{"formula": "YPt2Sn", "sg": "P63/mmc", "xc": "r²SCAN, for the best-conducting or the mean polarisation", "remark": "above a zero of ε1 at 2.26 eV that is too damped to count", "energy of the lowest plasmon for the best-conducting or the mean polarisation [eV]": 13.29}
{"formula": "La2BiTe (lanthanum bismuth telluride)", "sg": "I41/amd, No. 141", "xc": "r²SCAN+rVV10, for the best-conducting or the mean polarisation", "energy of the lowest plasmon for the best-conducting or the mean polarisation [eV]": 1.16}
{"formula": "Fe6Al2C (iron aluminum carbide)", "sg": "P4/mmm, No. 123", "xc": "r²SCAN, for the best-conducting or the mean polarisation", "remark": "above a zero of ε1 at 0.40 eV that is too damped to count", "energy of the lowest plasmon for the best-conducting or the mean polarisation [eV]": 18.04}
{"formula": "ZrTaC2", "sg": "R-3m", "xc": "r²SCAN, for the best-conducting or the mean polarisation", "remark": "above a zero of ε1 at 1.88 eV that is too damped to count", "energy of the lowest plasmon for the best-conducting or the mean polarisation [eV]": 17.62}
{"formula": "La4IrSe3 (lanthanum iridium selenide)", "sg": "Cmmm, No. 65", "xc": "r²SCAN, for the best-conducting or the mean polarisation", "remark": "above a zero of ε1 at 1.44 eV that is too damped to count", "energy of the lowest plasmon for the best-conducting or the mean polarisation [eV]": 11.56}
{"formula": "CaNi2Ge2 (calcium nickel germanide)", "sg": "I4/mmm, No. 139", "xc": "r²SCAN, for the best-conducting or the mean polarisation", "remark": "above a zero of ε1 at 2.10 eV that is too damped to count", "energy of the lowest plasmon for the best-conducting or the mean polarisation [eV]": 15.96}
{"formula": "Zr6P2N", "sg": "P-62m, No. 189", "xc": "r²SCAN, for the best-conducting or the mean polarisation", "remark": "above a zero of ε1 at 0.96 eV that is too damped to count", "energy of the lowest plasmon for the best-conducting or the mean polarisation [eV]": 18.78}
{"formula": "Fe5Co4Ge (iron cobalt germanide)", "sg": "C2/m, No. 12", "xc": "r²SCAN, for the best-conducting or the mean polarisation", "remark": "above a zero of ε1 at 6.71 eV that is too damped to count", "energy of the lowest plasmon for the best-conducting or the mean polarisation [eV]": 16.52}
{"formula": "ScHf6N (scandium hafnium nitride)", "sg": "C2/c, No. 15", "xc": "r²SCAN, for the best-conducting or the mean polarisation", "remark": "above a zero of ε1 at 0.69 eV that is too damped to count", "energy of the lowest plasmon for the best-conducting or the mean polarisation [eV]": 16.11}
{"formula": "Ho2SBr2", "sg": "R-3m, No. 166", "xc": "r²SCAN, for the best-conducting or the mean polarisation", "energy of the lowest plasmon for the best-conducting or the mean polarisation [eV]": 2.43}
{"formula": "ZrMoAl intermetallic", "sg": "Cmcm, No. 63", "xc": "r²SCAN, for the best-conducting or the mean polarisation", "remark": "above a zero of ε1 at 0.93 eV that is too damped to count", "energy of the lowest plasmon for the best-conducting or the mean polarisation [eV]": 17.91}
{"formula": "TlSn2Se3 (thallium tin selenide)", "sg": "Immm, No. 71", "xc": "r²SCAN+rVV10, for the best-conducting or the mean polarisation", "energy of the lowest plasmon for the best-conducting or the mean polarisation [eV]": 1.25}
{"formula": "Ga8Se", "sg": "I4/mmm", "xc": "r²SCAN, for the best-conducting or the mean polarisation", "energy of the lowest plasmon for the best-conducting or the mean polarisation [eV]": 13.91}
{"formula": "Tc2Al intermetallic", "sg": "I4/mmm, No. 139", "xc": "r²SCAN, for the best-conducting or the mean polarisation", "remark": "above a zero of ε1 at 0.80 eV that is too damped to count", "energy of the lowest plasmon for the best-conducting or the mean polarisation [eV]": 18.86}
{"formula": "Pt2SnBi3 intermetallic", "sg": "R-3, No. 148", "xc": "r²SCAN+rVV10, for the best-conducting or the mean polarisation", "remark": "above a zero of ε1 at 0.89 eV that is too damped to count", "energy of the lowest plasmon for the best-conducting or the mean polarisation [eV]": 14.49}
{"formula": "NiInSb (nickel indium antimonide)", "sg": "F-43m, No. 216", "case": "wavelength: 633, thickness: 10", "xc": "r²SCAN, for the best-conducting or the mean polarisation", "remark": "above a zero of ε1 at 0.82 eV that is too damped to count", "energy of the lowest plasmon for the best-conducting or the mean polarisation [eV]": 14.68}